DFT results

1. β-Si3N4(0001) with 6.0 OH and 6.0 NH per nm², F atom (bonded to N of the surface; accepting an H bond from O) of reacted F2 (split into HF (with H from the slab, with no bond to the surface) and F (on N)), coverage 0.67 per nm²: PBEsol ΔSCF on r2SCAN+rVV10 geometries (remark: its lab check passed, but had no case like this; the surface is metastable, as it has a lower form; other products may be lower; less sure, as electrons probably drifted into a level that the hole pulls down) E<sub>B</sub>(F 1s) (adsorbate-free surface E<sub>vac</sub> = 0, calibrated to one experimental line) 691.81 eV
2. amorphous InGaZnO4 of low density (5.24 g/cm³), O atom (neighbours Zn at 1.96 Å (which has 4 O), Zn at 1.98 Å (4 O), In at 2.19 Å (6 O), In at 2.22 Å (4 O); 2.51 Å from the defect) at an O vacancy (charge 0; the missing O was bonded to 2 In and 1 Zn; nearest metals In at 1.6 Å, In at 1.7 Å, Zn at 2.2 Å, Ga at 3.2 Å and Zn at 3.3 Å): r2SCAN (remark: not checked against measurements; a learned potential made the glass; with the core hole its sign may differ) initial-state oxygen 1s core-electron binding energy minus its mean value in the film without defects 0.15 eV, initial-state O 1s core-level binding energy shift relative to the same atom in the defect-free structure 0.46 eV
3. 4H-SiC in P63mc, vacancy of C next to a vacancy of Si, 4H polytype, charge -1, spin 1/2, on the quasi-cubic site of C and the quasi-cubic site of Si, about Cs symmetry, nucleus: C with 4 Si at 1.88 to 1.90 Å, 2.93 Å from the atom with the most spin, mean of 2 alike: r2SCAN on HSE06 geometries (remark: in a test radical the isotropic part was over 25% off the all-electron value) ¹³C Fermi contact term a 16.6 MHz, anisotropic ¹³C HFC A<sub>aniso</sub> (A∥ = A<sub>iso</sub> + 2A_aniso) 4.49 MHz
4. the reaction Si2H6* + Br* → SiH3SiH2* + HBr* on Si-terminated TaSi2(10-12): harmonic transition-state theory on r2SCAN+rVV10//rev-vdW-DF2 (remark: the same calculation in rev-vdW-DF2 missed its lab check on barriers) lg(k<sub>rev</sub>/s⁻¹) at 300 °C, site-normalised, unit coverages 8.9
5. Au adatom on Al/Au-terminated fluorite AuAl2(110), without surface reconstruction: r2SCAN (remark: not checked against measurements; may depend on the cell's size; this ideal face wouldn't be stable in equilibrium) effective formation energy, measured from the perfectly stoichiometric bulk crystal at 300 °C -0.24 eV
6. HCl adsorbed on the clean β-Ga<sub>2</sub>O<sub>3</sub>(010) surface, coverage 0.73 per nm², reacted: split into Cl (on Ga) and H (on O), 1 Cl-H bond opened: r2SCAN+rVV10 (remark: not checked against measurements; the surface is metastable, as it has a lower form; other products may be lower) E<sub>ads</sub> for reactive adsorption from the gas phase (negative if exothermic) -2.92 eV
7. SiH<sub>2</sub>N(CH<sub>3</sub>)<sub>2</sub>* → SiHN(CH<sub>3</sub>)<sub>2</sub>* + H* on Si-terminated TiSi(210) (b < c < a): harmonic transition-state theory on r2SCAN+rVV10//rev-vdW-DF2 (remark: the same calculation in rev-vdW-DF2 missed its lab check on barriers) log10 k<sub>fwd</sub> (s⁻¹) at 200 °C 10.2, log10 k<sub>fwd</sub> (s⁻¹) at 300 °C 10.7, log10 k<sub>fwd</sub> (s⁻¹) at 400 °C 11.1, lg(k<sub>rev</sub>/s⁻¹) at 300 °C, site-normalised, unit coverages 11.6
8. ZrHfO<sub>4</sub> in Pc, #7, V<sub>O</sub>-C<sub>O</sub> pair, polar orthorhombic phase, Hf and Zr in alternate (001) planes, charge +3, spin 1/2, on the O site with 1 Hf and 2 Zr at a mean 2.11 Å and the O site with 2 Hf and 1 Zr at a mean 2.11 Å, about C1 symmetry, nucleus: Zr with 7 O at 2.09 to 2.29 Å, 3.18 Å from the atom with the most spin: DD-PBE0 on HSE06 geometries (remark: the isotropic part lacks core polarization) Zr-91 spin-dipolar hyperfine constant A<sub>dip</sub> (A∥ = A<sub>iso</sub> + 2A_dip) -2.94 MHz
9. anatase TiO<sub>2</sub>(101) after O-to-Cl exchange of 1.7 O atoms/nm² (2 Cl per O removed), starting from the clean surface, simulation cell with a 1.16 nm² cross-section parallel to the surface: RPBE//r2SCAN+rVV10 ΔE<sub>vac</sub> vs. the unmodified surface (referenced to the potential deep in the slab) 0.83 eV
10. reaction of Ni(tmeda)Cl2* with AlCl2* to form Ni(tmeda)Cl* and AlCl3* on Al/Ni-terminated NiAl(110), tmeda: tetramethylethylenediamine: rev-vdW-DF2 (remark: this method puts whole depositions too far uphill) ΔE<sub>rxn</sub> (species adsorbed separately) -1.22 eV
11. a-Si<sub>2</sub>N<sub>2</sub>O surface with 1.7 NH<sub>2</sub> nm⁻², 3.4 OH nm⁻² and 3.4 NH nm⁻², reaction N-H* + SiH4 → N-SiH3* + H2, cell footprint 1.18 nm²: r2SCAN+rVV10 (remark: this method missed its lab check on barriers; its edge-sharing tetrahedra may be unusually reactive; one patch of a glass that a learned potential made; the slab has a lower form) surface reaction barrier starting from the adsorbed state 1.53 eV, E<sub>TS</sub> relative to the separated reactants 1.23 eV
12. gas-phase reaction HN(CH3)2 + Si(OH)3(Si(OH)3) → SiH(OH)3 + Si(OH)3(N(CH3)2), second reactant: a molecular model of an oxygen vacancy, which is an Si-Si bond; surface modeled: silica: transition-state theory with Eckart tunneling on PW6B95-D3(BJ)//ωB97X-D3(BJ) (remark: not checked against measurements) log₁₀[k<sub>∞</sub>(100 °C)/(cm³ molec⁻¹ s⁻¹)] -24.5, log₁₀[k<sub>∞</sub>(200 °C)/(cm³ molec⁻¹ s⁻¹)] -22.7, log₁₀[k<sub>∞</sub>(300 °C)/(cm³ molec⁻¹ s⁻¹)] -21.5, log₁₀[k<sub>∞</sub>(400 °C)/(cm³ molec⁻¹ s⁻¹)] -20.7
13. gaseous PtCl2(CO)2⁻, doublet, anion of: dicarbonyldichloroplatinum: ωB97X-D3(BJ) least positive Hirshfeld spin population of any chlorine atom 0.04, maximum Hirshfeld spin population ρ<sub>s</sub>(Cl) 0.11, lowest net spin N<sub>α</sub> − N<sub>β</sub> on one CO ligand (Hirshfeld partitioning) 0.03, maximum Hirshfeld spin population on a single CO ligand 0.53
14. Si, point defect Ta<sub>i</sub>, net magnetization 1 μB (q = 0), 0 μB (q = -1): HISS generalised configuration coordinate offset ΔQ between the 0 and -1 charge states 1.03 amu^½ Å, largest atomic displacement between the 0 and -1 charge states 0.07 angstrom
15. m-HfO<sub>2</sub>, point defect Si<sub>Hf</sub>, neutral, Si relaxed off-center, defect concentration 1 × 10²⁰ cm⁻³, directionally averaged: r2SCAN + T-matrix and Boltzmann transport (remark: this method missed its lab check; the host's anharmonic force constants fit less well than usual) lattice contribution to thermal conductivity at room temperature including boundary scattering with L<sub>b</sub> = 20 nm 4.37 W/mK, lattice contribution to thermal conductivity at room temperature including boundary scattering with L<sub>b</sub> = 100 nm 6.30 W/mK, lattice contribution to thermal conductivity at room temperature including boundary scattering with L<sub>b</sub> = 1000 nm 8.57 W/mK
16. La2Rh2Cd in P4/mbm, r2SCAN structure: LAK mean Fermi velocity v<sub>F</sub> 3.39 ×10⁵ m/s
17. reaction Ni(cyclo[C(CHCH3)CHCHCHCH])(EtCp)* → Ni(EtCp)* + cyclo[C(CHCH3)CHCHCHCH]* on Si-terminated NiSi2(111): rev-vdW-DF2 (remark: this method puts whole depositions too far uphill) ΔE<sub>rxn</sub> (species adsorbed separately) -1.91 eV
18. gaseous Co(C2H4)⁺, triplet, cation of: (ethylene)cobalt: ωB97X-D3(BJ) Hirshfeld partial charge on cobalt 0.69 e, Hirshfeld charge on the C2H4 ligand 0.31 e, Co Hirshfeld spin population 2.01, Hirshfeld spin population on the ethylene ligand -0.01
19. one added water molecule (whole or as two hydroxyls) in amorphous In-Ga-Zn oxide (In:Ga:Zn = 4:2:3), at a site beside a void where it rests at charge 0 as two hydroxyls, with O bonded to In at 2.21 Å, In at 2.24 Å, Zn at 2.44 Å, and O bonded to In at 2.17 Å, In at 2.21 Å: r2SCAN (remark: a learned potential made the glass; not checked against measurements, and a related check on crystals missed; one site in one model) energy of the dissociated state (two OH groups) relative to the molecular state -0.45 eV
20. additional magnesium atom in the amorphous Al<sub>3</sub>O<sub>3</sub>N matrix, charge state q = +2, arithmetic mean over cells: r2SCAN (remark: not checked against measurements; a learned potential made the glass; a lower path may be missing) effective migration barrier over 10 Å, measured from the lowest site 2.61 eV
21. the Σ31 (7-32)[11-2] symmetric tilt grain boundary in CsCl-type IrAl: RPBE (remark: not checked against measurements) interfacial work of separation 2.83 J/m^2
22. Si<sub>4</sub>O<sub>5</sub>N<sub>2</sub> in the amorphous state, reaction Si-O + H2O → Si-OH + H-O of one molecule with one Si-O bond, at one 1.64 Å bond picked for a low transition state, with the attacked Si bonded to 3 O and 1 N, and the leaving O to 2 Si at an angle of 94° to the bond, before the molecule comes: r2SCAN+rVV10 (remark: a learned potential made the glass) Bader charge on Si at the site of attack 3.21 e, Bader effective charge of the departing O atom -1.61 e
23. Ru in P6<sub>3</sub>/mmc, #194, freestanding 0.7-nm-thick (10-10)-oriented thin film, 6 atomic planes, Ru termination top and bottom with bulk-truncated d<sub>12</sub> = 0.78 Å, ordered F adsorption on the top side, coverage 8.7 atoms/nm², 300 K, I ∥ [1-210], site-projected within atomic spheres: r2SCAN (remark: magnetic here, unlike the bulk, perhaps spuriously; functionals differ widely on its moments) fraction of the ballistic conductance carried by the adsorbed F atoms 2.3 %, G<sub>layer</sub>/G<sub>total</sub> (ballistic, layer 1 from the top) 18.6 %, G<sub>layer</sub>/G<sub>total</sub> (ballistic, layer 2 from the top) 15.2 %, G<sub>layer</sub>/G<sub>total</sub> (ballistic, layer 3 from the top) 13.5 %, G<sub>layer</sub>/G<sub>total</sub> (ballistic, layer 4 from the top) 14.2 %, G<sub>layer</sub>/G<sub>total</sub> (ballistic, layer 5 from the top) 17.6 %
24. SiO2 on Si(001) under 1.5% biaxial tension, Si dangling bond (backed by three Si, a centre of the Pb family) near the interface, 0.9 Å on the silicon side of interface no. 1: HSE06 (remark: one site in one model; one charge is only metastable; this method failed its lab check) (+1/0) charge transition level above the Si VBM -0.10 eV, separation of the Si conduction-band bottom from the +1/0 charge-state transition level, E<sub>CBM</sub> − ε 0.98 eV, (+1/0) charge transition level above the a-SiO<sub>2</sub> VBM 3.41 eV, E<sub>c</sub> − E(+1/0), amorphous SiO<sub>2</sub> 4.06 eV